DFT results

compound	space group	system	theory	substitution energy [eV]
intermetallic V3Co	No. 223	point defect Sb_Co, 1 of 8 replaced	MACE-MPA-0 (machine-learned potential)	0.5